Computed values

Formula	Symmetry	Functional	E_form [eV atom⁻¹]
stannite Cu2CdSnS4	I-42m	DFT-r2SCAN	-0.53
LuHfSbO6	P2/c	r2SCANh	-2.97
tetragonal ThTa7N2 (thorium tantalum nitride)	#123	DFT-r2SCAN	-0.39
Zr2TlN MAX phase	-	DFT-r2SCAN	-1.12
grumiplucite (Bi2HgS4)	#12	DFT-r2SCAN	-0.39
monoclinic Cr3NbO8 (chromium niobium oxide)	#3	r2SCAN+U	-2.37
AlICl2	C2/m	r2SCAN+D4	-1.42
NaPF6	R-3	DFT-r2SCAN	-2.96
tetragonal CsBe4As3 (cesium beryllium arsenide)	#123	r2SCAN+rVV10	-0.37
rhombohedral MgBe5P4 (magnesium beryllium phosphide)	#160	DFT-r2SCAN	-0.41
CoThI4Br2	C2/m	r2SCAN+U	-1.14
orthorhombic BaZn2BiAs (barium zinc bismuth arsenide)	#62	r2SCAN+D3	-0.66